Relaxed structures from a DFT study of interstitial B near the interface of SiO2 on Si3N4

They can include metastable forms and reference structures, such as a clean host or a free molecule. Learned potentials proposed many of the starting structures, and made any amorphous part.

A periodic cell (BH11N81O75Si97, charge +2, net moment 1 μB), relaxed in r2SCAN:
265
Lattice="11.3 0 0 0 11.3 0 0.0291 0.0511 25.4063" pbc="T T T"
O 8.374 9.043 0.007
O 6.121 10.188 0.071
Si 6.836 8.707 0.216
N 1.779 6.464 0.319
Si 3.12 9.665 0.281
O 10.588 10.626 0.258
O 9.018 5.86 0.373
N 10.653 7.881 0.358
Si 9.531 2.265 0.622
B 11.19 4.462 0.77
O 5.007 5.958 0.799
N 4.142 8.371 0.787
O 10.847 3.198 0.936
N 1.601 9.233 0.872
Si 2.085 1.258 1.014
Si 6.164 4.838 1.075
N 3.482 11.258 1.088
Si 5.409 11.002 1.225
N 8.203 3.089 1.267
Si 3.559 3.85 1.336
Si 9.927 6.724 1.387
N 6.211 1.076 1.598
N 9.279 0.902 1.764
O 2.851 2.452 1.758
N 5.156 3.573 1.764
N 6.61 8.02 1.808
Si 10.672 11.179 1.806
N 11.182 5.426 1.919
Si 1.603 6.17 1.953
N 0.789 0.915 2.087
Si 7.753 1.588 2.07
N 2.689 4.926 2.312
Si 4.999 8.41 2.333
N 7.137 5.317 2.424
Si 1.26 9.174 2.571
N 5.094 10.087 2.659
Si 5.519 2.187 2.764
Si 8.016 3.895 2.803
N 10.946 9.774 2.756
Si 7.38 6.966 2.945
N 9.145 7.128 2.876
Si 3.724 11.015 3.014
N 1.448 7.518 3.055
N 7.086 2.523 3.429
Si 10.966 4.58 3.526
H 3.602 6.935 3.498
N 2.361 10.131 3.536
N 4.346 1.237 3.689
Si 0.751 1.682 3.733
N 0.885 3.417 3.71
N 9.475 3.827 3.735
N 4.402 7.522 3.678
H 10.556 9.717 3.687
Si 2.388 4.231 3.851
H 9.785 1.881 4.035
N 10.493 1.214 4.315
Si 9.647 6.742 4.513
N 11.155 5.999 4.566
N 6.825 7.417 4.564
N 2.426 5.667 4.708
Si 1.349 6.907 4.737
N 1.971 1.128 4.847
N 3.44 3.523 4.981
Si 3.521 1.863 5.144
N 8.433 5.575 5.077
Si 1.876 10.709 5.122
H 7.436 2.431 5.214
Si 5.245 7.229 5.162
Si 9.005 4.04 5.476
N 0.297 10.4 5.633
Si 10.276 0.343 5.745
N 9.282 7.795 5.819
Si 7.79 6.868 5.912
N 8.08 2.702 5.964
Si 3.316 4.996 5.963
N 4.876 5.673 5.995
N 1.841 7.703 6.196
N 3.072 10.146 6.228
N 8.918 10.703 6.246
H 10.775 5.102 6.44
H 5.541 10.691 6.385
N 5.062 8.29 6.544
N 4.161 1.54 6.698
N 10.137 4.354 6.672
Si 3.354 8.526 6.803
Si 9.293 9.104 6.882
Si 4.283 11.134 6.977
N 10.752 0.892 7.255
N 2.276 5.173 7.353
Si 5.798 5.276 7.426
N 7.008 6.564 7.378
Si 0.333 10.654 7.362
Si 7.467 2.488 7.561
N 6.064 3.548 7.632
Si 1.817 6.794 7.747
N 7.696 9.172 7.713
Si 7.979 10.913 7.742
N 6.786 0.875 7.904
Si 6.333 8.145 7.861
N 10.75 9.298 7.931
N 1.62 0.208 8.122
Si 4.675 2.562 8.107
N 0.581 3.174 8.248
Si 10.244 3.806 8.262
N 3.163 7.687 8.313
Si 0.53 1.509 8.4
N 8.928 2.715 8.503
Si 1.954 4.072 8.633
N 4.212 10.841 8.69
N 4.902 5.551 8.832
N 3.262 3.098 8.882
N 0.561 6.955 8.921
Si 5.66 0.37 9.243
N 8.881 11.179 9.174
Si 0.224 8.614 9.297
Si 4.297 7.019 9.447
Si 2.581 10.968 9.429
N 5.617 8.151 9.457
Si 9.398 1.476 9.605
N 10.21 4.865 9.599
H 5.26 4.983 9.594
N 5.094 1.862 9.708
N 1.681 9.547 9.852
N 11.085 1.277 9.955
N 1.706 4.847 10.155
H 9.372 4.823 10.163
Si 0.237 5.748 10.212
N 6.476 10.641 10.28
Si 3.56 2.3 10.427
N 2.404 0.995 10.649
Si 8.058 11.175 10.679
N 10.888 8.69 10.88
Si 5.866 9.142 10.852
N 8.429 1.581 10.987
N 3.86 6.499 11.03
H 8.785 7.048 11.037
Si 0.638 0.866 11.377
Si 2.921 5.025 11.357
Si 1.164 9.214 11.462
N 3.661 3.478 11.712
N 11.158 6.26 11.837
Si 9.957 7.546 11.769
O 7.047 8.744 11.923
N 4.461 9.186 11.902
N 8.711 10.755 12.229
Si 3.759 7.648 12.319
N 0.945 10.681 12.268
N 2.026 8.014 12.388
Si 9.079 1.173 12.502
N 10.782 1.607 12.591
O 2.221 5.416 12.779
O 5.597 4.748 12.925
Si 1.142 6.617 12.94
Si 7.441 9.938 13.007
N 6.093 11.069 13.025
Si 4.528 3.542 13.263
N 9.61 8.168 13.322
Si 4.609 10.259 13.314
H 10.189 8.976 13.532
O 3.258 11.141 13.509
O 5.41 2.245 13.584
O 8.045 1.637 13.685
N 4.649 7.064 13.748
Si 1.699 10.751 13.8
Si 6.003 5.968 13.912
O 7.453 6.754 13.892
Si 6.508 1.149 13.961
Si 0.117 1.897 14.136
O 1.205 3.08 14.186
O 0.829 6.882 14.517
Si 8.412 7.94 14.526
O 0.906 0.565 14.621
O 3.605 3.746 14.623
O 1.521 9.424 14.674
N 7.572 9.444 14.653
N 4.844 9.559 14.896
O 10.262 2.193 15.204
Si 4.514 7.93 15.244
O 6.176 5.165 15.323
Si 2.253 3.283 15.425
O 6.387 0.534 15.474
Si 1.528 8.02 15.461
Si 6.287 10.193 15.633
O 3.048 7.629 15.837
O 9.128 7.753 15.96
O 2.435 1.859 16.242
O 5.639 7.417 16.323
O 1.528 4.344 16.471
Si 6.323 5.98 16.71
Si 10.246 1.979 16.8
O 10.51 5.775 16.848
O 0.811 8.232 16.885
O 8.756 1.52 17.157
Si 9.301 6.772 17.229
O 6.173 9.959 17.244
O 0.09 0.944 17.259
O 7.82 6.092 17.328
Si 1.696 0.885 17.369
Si 0.213 4.642 17.417
O 1.982 10.562 17.487
O 10.58 3.343 17.569
O 5.452 5.163 17.762
Si 1.225 9.243 18.095
O 4.665 2.808 18.372
Si 7.965 1.8 18.525
O 7.266 3.262 18.533
Si 5.836 10.775 18.606
O 4.378 0.161 18.732
O 6.838 0.706 18.73
O 2.257 1.567 18.737
Si 5.795 3.918 18.715
O 9.659 7.498 18.654
O 11.106 9.698 18.744
O 0.604 5.068 18.922
Si 3.827 1.638 19.117
O 2.096 8.375 19.195
Si 9.977 8.835 19.52
O 9.031 1.561 19.715
O 8.569 9.59 19.761
O 6.027 9.844 19.933
O 5.756 4.593 20.185
O 3.858 6.54 20.232
Si 0.775 4.936 20.514
Si 2.518 7.443 20.466
O 3.949 2.072 20.676
O 1.87 3.77 20.754
Si 7.373 9.857 20.831
O 1.343 6.408 20.955
O 10.592 8.717 21.042
Si 4.858 5.577 21.09
Si 8.97 0.996 21.22
O 10.717 4.489 21.351
Si 3.171 3.201 21.519
O 7.675 11.328 21.497
O 10.25 0.064 21.553
O 2.891 8.444 21.715
O 4.021 4.506 21.997
O 5.812 6.497 22.011
O 7.274 8.722 21.998
O 9.012 2.37 22.09
Si 10.814 9.954 22.083
O 1.091 10.26 22.356
Si 10.092 3.506 22.503
O 2.703 2.399 22.837
Si 6.826 7.416 22.847
Si 2.157 9.196 22.916
O 11.302 2.642 23.16
O 8.128 6.534 23.291
O 10.084 9.482 23.459
Si 1.475 2.885 23.728
O 9.338 4.314 23.715
O 1.525 4.574 23.712
O 1.254 8.128 23.759
O 3.689 6.545 23.998
O 3.152 9.845 24.062
Si 8.333 5.373 24.4
N 6.127 7.818 24.382
Si 2.571 5.481 24.551
H 9.544 1.823 24.663
O 1.619 1.851 25.002
O 6.914 4.811 24.995
Si 9.935 9.342 25.043
Si 4.725 7.174 25.102
O 3.39 4.23 25.199
Si 1.012 7.96 25.33

A periodic cell (BH11N81O75Si97, charge +2, net moment 1 μB), relaxed in r2SCAN:
265
Lattice="11.3 0 0 0 11.3 0 0.0291 0.0511 25.4063" pbc="T T T"
O 8.396 9.027 0.031
O 0.871 3.794 0.116
O 6.149 10.178 0.087
Si 6.863 8.701 0.227
N 1.788 6.462 0.283
Si 3.13 9.656 0.276
O 10.557 10.618 0.272
O 8.941 5.902 0.372
N 10.67 7.846 0.379
Si 9.719 2.499 0.778
O 5.018 5.987 0.818
N 4.161 8.382 0.806
B 11.168 3.946 0.923
N 1.602 9.233 0.855
Si 2.09 1.203 0.959
Si 6.152 4.842 1.064
N 3.504 11.221 1.111
Si 3.55 3.841 1.24
Si 5.428 10.988 1.235
N 8.202 3.136 1.258
Si 9.952 6.637 1.367
N 6.229 1.074 1.568
O 2.871 2.428 1.643
N 5.145 3.568 1.722
N 9.35 1.007 1.837
N 6.636 8.03 1.833
Si 10.675 11.203 1.79
N 11.172 5.283 1.854
Si 1.575 6.088 1.881
Si 7.777 1.615 2.001
N 0.799 0.93 2.087
N 2.719 4.906 2.278
Si 5.017 8.414 2.338
N 7.106 5.315 2.447
Si 1.248 9.145 2.543
Si 5.518 2.187 2.719
N 10.951 9.788 2.748
N 5.122 10.085 2.69
Si 7.989 3.894 2.792
Si 7.402 6.952 2.928
N 9.171 7.055 2.894
N 1.416 7.469 3.004
Si 3.722 10.994 2.986
N 7.077 2.519 3.407
Si 10.972 4.561 3.488
H 3.665 6.874 3.458
N 2.36 10.097 3.528
N 4.334 1.235 3.655
Si 0.765 1.672 3.721
N 0.9 3.405 3.693
N 9.466 3.83 3.724
N 4.421 7.507 3.681
H 10.55 9.717 3.672
Si 2.416 4.217 3.804
H 9.755 1.735 3.926
N 10.519 1.234 4.353
Si 9.677 6.715 4.526
N 11.175 5.958 4.567
N 6.861 7.333 4.588
N 2.449 5.649 4.681
Si 1.365 6.883 4.681
N 1.974 1.109 4.851
N 3.442 3.503 4.971
Si 3.531 1.843 5.114
Si 1.878 10.689 5.098
H 7.424 2.395 5.192
N 8.504 5.534 5.206
Si 5.258 7.185 5.154
Si 9.029 3.945 5.437
N 0.302 10.389 5.642
Si 10.284 0.333 5.743
N 9.298 7.783 5.831
Si 3.312 4.97 5.94
N 8.065 2.655 5.956
N 4.872 5.652 6.008
Si 7.815 6.849 5.956
N 1.846 7.683 6.162
N 3.066 10.133 6.23
H 10.927 4.897 6.335
N 8.924 10.697 6.255
H 5.537 10.661 6.416
N 5.069 8.26 6.536
N 10.22 4.227 6.619
N 4.162 1.524 6.69
Si 3.352 8.51 6.771
Si 9.303 9.098 6.884
Si 4.271 11.122 6.981
N 10.752 0.886 7.258
N 2.254 5.158 7.333
Si 5.79 5.263 7.437
N 7.005 6.551 7.408
Si 0.346 10.646 7.357
Si 7.447 2.472 7.552
N 6.052 3.534 7.633
Si 1.805 6.792 7.715
N 7.701 9.161 7.72
Si 7.98 10.902 7.745
N 6.786 0.861 7.915
Si 6.333 8.136 7.87
N 10.751 9.304 7.941
N 1.619 0.207 8.134
Si 4.658 2.546 8.095
N 0.552 3.179 8.277
Si 10.214 3.81 8.268
N 3.157 7.678 8.292
Si 0.52 1.493 8.402
N 8.904 2.725 8.504
Si 1.955 4.085 8.631
N 4.203 10.835 8.698
N 4.884 5.54 8.839
N 3.241 3.084 8.875
N 0.563 6.958 8.909
Si 5.65 0.364 9.249
N 8.877 11.187 9.185
Si 0.226 8.613 9.3
Si 4.284 7.016 9.446
Si 2.58 10.966 9.439
N 5.606 8.148 9.461
Si 9.381 1.488 9.613
N 10.184 4.899 9.571
H 5.241 4.978 9.606
N 5.08 1.858 9.704
N 1.682 9.541 9.856
N 11.078 1.292 9.958
H 9.338 4.887 10.123
N 1.687 4.843 10.151
Si 0.228 5.764 10.202
N 6.472 10.637 10.282
Si 3.551 2.299 10.431
N 2.391 0.997 10.656
Si 8.048 11.178 10.697
N 10.885 8.689 10.881
Si 5.859 9.138 10.861
N 8.421 1.585 10.996
N 3.838 6.497 11.026
H 8.773 7.061 11.035
Si 0.631 0.869 11.394
Si 2.907 5.023 11.362
Si 1.16 9.211 11.47
N 3.645 3.478 11.711
N 11.145 6.265 11.827
Si 9.941 7.554 11.776
O 7.044 8.748 11.928
N 4.453 9.18 11.902
N 8.7 10.761 12.244
Si 3.751 7.643 12.324
N 0.939 10.68 12.269
N 2.017 8.008 12.387
Si 9.069 1.179 12.519
N 10.777 1.613 12.598
O 2.198 5.41 12.777
O 5.577 4.746 12.924
Si 1.127 6.617 12.945
Si 7.43 9.938 13.027
N 6.082 11.066 13.025
Si 4.509 3.542 13.276
N 9.589 8.171 13.327
Si 4.603 10.251 13.321
O 3.253 11.136 13.502
O 5.388 2.239 13.582
H 10.19 8.956 13.562
O 8.023 1.644 13.686
N 4.636 7.058 13.747
Si 1.697 10.752 13.807
Si 5.994 5.963 13.916
O 7.437 6.758 13.88
Si 6.488 1.147 13.969
Si 0.107 1.899 14.156
O 1.18 3.094 14.217
O 0.806 6.889 14.515
Si 8.392 7.934 14.539
O 0.913 0.572 14.618
O 3.583 3.749 14.627
O 1.515 9.418 14.663
N 7.549 9.441 14.671
N 4.83 9.547 14.897
O 10.233 2.154 15.207
O 6.179 5.157 15.318
Si 4.499 7.917 15.252
O 6.365 0.531 15.477
Si 2.235 3.296 15.457
Si 1.511 8.022 15.47
Si 6.257 10.194 15.665
O 3.03 7.615 15.83
O 9.11 7.74 15.963
O 2.424 1.877 16.271
O 5.623 7.396 16.323
O 1.52 4.369 16.488
Si 6.308 5.955 16.722
Si 10.232 1.974 16.815
O 10.505 5.792 16.874
O 0.799 8.255 16.886
O 8.746 1.514 17.179
O 0.089 0.954 17.268
O 7.803 6.089 17.339
Si 9.285 6.776 17.253
O 6.092 9.977 17.27
Si 1.695 0.904 17.41
Si 0.203 4.652 17.449
O 10.562 3.355 17.545
O 1.982 10.579 17.494
O 5.428 5.112 17.74
Si 1.222 9.261 18.107
O 4.635 2.813 18.526
O 7.25 3.253 18.544
Si 7.954 1.796 18.551
O 6.826 0.7 18.73
O 9.634 7.524 18.661
O 11.1 9.71 18.748
Si 5.797 10.789 18.657
O 4.351 0.181 18.847
O 2.23 1.579 18.784
Si 5.788 3.921 18.764
O 0.588 5.05 18.951
O 2.106 8.393 19.183
Si 3.777 1.65 19.262
Si 9.969 8.856 19.536
O 9.022 1.567 19.738
O 8.566 9.62 19.773
O 6.027 9.845 19.963
O 5.814 4.673 20.19
O 3.851 6.549 20.217
Si 2.517 7.456 20.461
Si 0.772 4.949 20.556
O 3.842 2.05 20.826
O 1.876 3.796 20.784
O 1.324 6.447 20.932
Si 7.378 9.883 20.856
O 10.589 8.729 21.049
Si 4.862 5.61 21.093
Si 8.976 1.017 21.254
O 10.694 4.518 21.36
O 7.668 0.058 21.515
O 10.241 0.062 21.58
Si 3.115 3.244 21.664
O 2.898 8.461 21.703
O 4.063 4.532 21.999
O 5.791 6.569 22
O 7.298 8.756 22.028
O 9.037 2.387 22.117
Si 10.821 9.958 22.103
O 1.099 10.265 22.352
Si 10.115 3.533 22.536
Si 6.829 7.44 22.849
Si 2.168 9.206 22.911
O 2.674 2.56 23.038
O 0.028 2.728 23.209
O 8.114 6.526 23.266
O 1.601 4.771 23.467
O 10.105 9.457 23.477
O 9.341 4.337 23.746
O 1.254 8.141 23.748
Si 1.415 3.034 23.976
O 3.72 6.633 23.984
O 3.176 9.83 24.061
Si 8.307 5.379 24.391
Si 2.583 5.543 24.448
N 6.156 7.821 24.402
O 1.612 1.567 24.913
H 9.842 1.958 24.851
O 6.886 4.815 24.982
O 3.429 4.295 25.114
Si 4.743 7.194 25.11
Si 9.951 9.314 25.06
Si 1.021 7.948 25.316

A periodic cell (BH11N81O75Si97, net moment 1 μB), relaxed in r2SCAN:
265
Lattice="11.3 0 0 0 11.3 0 0.0291 0.0511 25.4063" pbc="T T T"
O 6.253 10.137 0.15
O 10.478 10.619 0.225
O 0.783 3.244 0.316
Si 6.842 8.623 0.25
Si 3.182 9.694 0.304
Si 9.232 2.056 0.417
O 9.051 5.83 0.407
N 1.74 6.44 0.373
N 10.686 7.877 0.415
O 4.976 5.905 0.806
N 4.152 8.338 0.825
N 1.632 9.267 0.844
Si 1.582 1.714 0.888
B 10.852 3.046 0.905
Si 6.128 4.787 1.083
N 3.704 11.113 1.117
N 8.05 2.996 1.261
Si 5.442 10.888 1.291
Si 3.488 3.837 1.361
Si 9.987 6.667 1.437
N 6.145 1.023 1.648
O 2.808 2.379 1.663
N 9.09 0.752 1.751
N 5.09 3.55 1.776
N 6.593 7.95 1.831
Si 10.548 11.163 1.782
Si 1.515 6.154 2.021
N 0.591 0.994 2.064
Si 7.658 1.522 2.141
N 11.169 5.62 2.185
N 2.638 4.909 2.365
N 7.114 5.274 2.425
Si 4.992 8.387 2.38
Si 1.268 9.222 2.539
Si 10.813 3.991 2.657
Si 5.438 2.154 2.756
Si 7.931 3.818 2.777
N 10.958 9.835 2.78
N 5.167 10.025 2.814
Si 7.379 6.912 2.942
N 9.119 7.2 2.874
Si 3.739 11.002 2.926
H 10.226 9.158 2.967
N 1.521 7.599 3.066
N 6.99 2.496 3.477
H 3.68 6.779 3.471
N 2.33 10.214 3.5
N 0.792 3.346 3.635
N 9.424 3.746 3.624
N 4.27 1.246 3.688
N 4.371 7.474 3.714
Si 0.694 1.645 3.776
Si 2.203 4.248 3.879
H 9.706 1.795 4.049
N 10.447 1.178 4.356
Si 9.685 6.829 4.479
N 6.81 7.294 4.571
N 2.25 5.679 4.753
Si 1.447 7.134 4.769
N 1.916 1.138 4.896
N 3.29 3.547 5.006
Si 3.469 1.889 5.124
N 8.578 5.577 5.056
N 11.19 6.619 5.091
Si 1.901 10.714 5.112
H 7.459 2.505 5.186
Si 5.237 7.205 5.177
Si 9.145 4.017 5.353
N 0.339 10.374 5.673
Si 10.296 0.296 5.759
N 9.152 7.876 5.799
N 8.122 2.768 5.932
Si 3.237 5.022 5.95
Si 7.806 6.795 5.89
N 4.815 5.68 6.02
N 2.064 7.784 6.246
N 3.147 10.201 6.212
H 10.912 5.071 6.286
N 8.926 10.709 6.288
H 5.608 10.744 6.399
N 10.311 4.282 6.535
N 5.152 8.306 6.564
N 4.176 1.593 6.683
Si 3.474 8.606 6.857
Si 9.289 9.114 6.913
Si 4.336 11.198 6.949
N 10.78 0.883 7.268
N 2.303 5.232 7.405
Si 5.784 5.281 7.422
N 7.027 6.532 7.371
Si 0.374 10.655 7.374
Si 7.517 2.536 7.518
N 6.09 3.567 7.624
Si 1.919 6.869 7.769
N 7.739 9.193 7.805
Si 8.012 10.937 7.772
N 6.833 0.917 7.914
Si 6.398 8.138 7.868
N 10.768 9.31 7.956
N 1.656 0.221 8.136
Si 4.701 2.588 8.09
Si 10.321 3.836 8.158
N 0.641 3.177 8.252
Si 0.563 1.517 8.39
N 3.257 7.753 8.381
N 8.984 2.768 8.471
Si 1.989 4.102 8.641
N 4.258 10.877 8.679
N 3.303 3.134 8.895
N 4.941 5.559 8.865
N 0.657 7.016 8.95
Si 5.701 0.409 9.237
N 8.918 11.234 9.197
Si 0.265 8.651 9.31
Si 2.63 10.999 9.428
N 10.269 4.929 9.49
Si 4.365 7.035 9.479
N 5.701 8.148 9.489
Si 9.437 1.539 9.595
H 5.326 4.991 9.612
N 5.13 1.895 9.711
N 1.718 9.591 9.873
N 11.123 1.316 9.963
H 9.391 4.925 9.99
N 1.728 4.858 10.175
Si 0.279 5.787 10.18
N 6.508 10.688 10.3
Si 3.599 2.329 10.425
N 2.448 1.021 10.661
Si 8.091 11.237 10.686
N 10.924 8.73 10.898
Si 5.922 9.17 10.853
N 8.469 1.644 10.991
H 8.816 7.09 11.03
N 3.903 6.509 11.059
Si 0.678 0.901 11.372
Si 2.948 5.045 11.365
Si 1.2 9.251 11.472
N 3.685 3.497 11.731
N 11.184 6.285 11.82
Si 9.992 7.578 11.764
O 7.097 8.788 11.941
N 4.512 9.2 11.915
N 8.74 10.815 12.244
Si 3.794 7.668 12.328
N 0.976 10.717 12.28
N 2.061 8.043 12.398
Si 9.11 1.23 12.505
N 10.818 1.646 12.602
O 2.244 5.44 12.789
O 5.621 4.763 12.944
Si 1.166 6.643 12.929
Si 7.482 9.984 13.019
N 6.123 11.099 13.045
Si 4.541 3.563 13.279
N 9.635 8.19 13.324
Si 4.648 10.272 13.322
H 10.22 8.992 13.539
O 3.296 11.151 13.525
O 5.422 2.269 13.62
O 8.062 1.687 13.688
N 4.675 7.081 13.767
Si 1.732 10.779 13.804
Si 6.028 5.988 13.922
O 7.474 6.781 13.893
Si 6.533 1.18 13.977
Si 0.144 1.922 14.148
O 1.206 3.128 14.236
O 0.846 6.911 14.509
Si 8.435 7.965 14.527
O 0.96 0.606 14.628
O 3.618 3.771 14.645
O 1.534 9.456 14.682
N 7.606 9.476 14.667
N 4.88 9.572 14.907
O 10.272 2.176 15.211
O 6.217 5.183 15.328
Si 4.538 7.945 15.26
O 6.421 0.559 15.49
Si 2.269 3.315 15.462
Si 1.543 8.046 15.459
Si 6.312 10.218 15.652
O 3.064 7.657 15.837
O 9.139 7.762 15.964
O 2.453 1.889 16.275
O 5.644 7.414 16.352
O 1.556 4.377 16.515
Si 6.341 5.978 16.728
Si 10.261 1.983 16.81
O 10.521 5.784 16.841
O 0.826 8.251 16.883
O 8.769 1.531 17.169
Si 9.319 6.786 17.238
O 0.111 0.957 17.271
O 7.837 6.106 17.345
O 6.165 9.981 17.261
Si 1.718 0.901 17.396
Si 0.22 4.663 17.445
O 1.999 10.575 17.498
O 10.594 3.355 17.559
O 5.48 5.121 17.753
Si 1.236 9.254 18.107
O 4.686 2.793 18.445
Si 7.99 1.787 18.553
O 7.293 3.251 18.581
Si 5.843 10.777 18.647
O 6.85 0.705 18.734
O 9.686 7.508 18.654
O 11.109 9.711 18.735
O 4.389 0.166 18.812
O 2.268 1.569 18.769
Si 5.817 3.91 18.757
O 0.555 5.091 18.953
Si 3.827 1.643 19.204
O 2.101 8.382 19.199
Si 10 8.84 19.539
O 9.071 1.502 19.713
O 8.581 9.568 19.785
O 6.053 9.83 19.952
O 5.779 4.627 20.197
O 3.855 6.545 20.222
Si 2.52 7.451 20.486
Si 0.763 4.948 20.552
O 1.88 3.798 20.72
O 3.907 2.086 20.754
Si 7.391 9.834 20.871
O 1.333 6.427 20.957
O 10.638 8.713 21.037
Si 4.856 5.597 21.104
Si 8.999 0.976 21.242
O 10.713 4.486 21.382
O 7.692 11.318 21.506
Si 3.124 3.24 21.59
O 10.268 11.337 21.584
O 2.902 8.441 21.723
O 4.023 4.532 21.997
O 5.816 6.521 22.001
O 7.286 8.707 22.034
O 9.01 2.378 22.053
Si 10.851 9.929 22.119
O 1.123 10.234 22.377
Si 10.088 3.496 22.541
O 2.634 2.505 22.906
Si 6.823 7.399 22.896
Si 2.192 9.175 22.964
O 11.256 2.612 23.209
O 8.126 6.51 23.318
O 10.099 9.415 23.455
O 9.312 4.283 23.745
O 1.476 4.622 23.674
O 1.27 8.108 23.783
Si 1.397 2.872 23.892
O 3.646 6.533 24.029
O 3.23 9.786 24.064
N 6.095 7.774 24.405
H 8.772 1.555 24.549
Si 8.341 5.365 24.456
Si 2.497 5.482 24.579
O 1.697 1.384 24.76
O 6.909 4.807 25.011
Si 9.93 9.269 25.047
Si 4.685 7.144 25.14
O 3.319 4.219 25.216
Si 1.045 7.963 25.371
O 8.414 8.898 25.357
